Calculated properties

Sr3CaFe4O12 in P4/mmm, neutral Sr vacancy (site 2 of 3), 40-atom cell / DFT-HSE06 (remark: doubtful) / net spin magnetic moment per cell: 30 μ_B
Y3Sc7(010) slab in C2/m, 7.0 Å thick film / DFT-HSE06 / calculated VBM–CBM gap: 0.00 eV
Cu3Co2Pt4 in C2/m / DFT-r2SCAN / DOS within ~0.4 eV of E_F: 0.578 states/eV per atom / spin polarisation in the vicinity of the Fermi level: -39.23 % / maximum spin magnetic moment on a single atom: 2.165 μ_B
Ga3AlP2As2 in Fmm2 / DFT-HSE06 / calculated VBM–CBM gap: 1.94 eV
Zn2GaPN4(100) slab in I-4, 8.9 Å thick film / vdW-DF2 (remark: doubtful: it includes the strain energy of another functional's geometry) / surface formation energy: 2.59 J m⁻²
ScGeTe3 in P21/m, sheet, 2 layers / rVV10 / WF: 5.57 eV
TaNbMo2S7Se in Cm / rev-vdW-DF2 / enthalpy of formation: -1.07 eV per atom
V2WSi2 in P4/mbm, Ge_Si defect, 1 in every 12 substituted / DFT-r2SCAN / a: 6.456 Å / unit cell dimension c: 3.226 Å / ⟨d_NN⟩ (dopant site, 9-fold coordination): 2.529 Å / relative change in mean atomic volume: 0.595 %
Sc5Pd2As in Fmmm, neutral V_As defect, supercell of 32 atoms / r2SCAN+SOC / DOS within ~0.4 eV of E_F: 0.876 states/eV per atom
WMoRhCo5 in Amm2 / WC / net spin moment: 0.15 Bohr magnetons per atom
Sc6SeS5 in C2/m, (010) surface, 5.5 Å film / SG4 (remark: doubtful: it includes the strain energy of another functional's geometry) / surface formation energy: 1.20 J m⁻²
Cr4Fe(100) slab in C2/m, 11.5 Å thick film / DFT-PBEsol / net spin moment: 0.49 Bohr magnetons per atom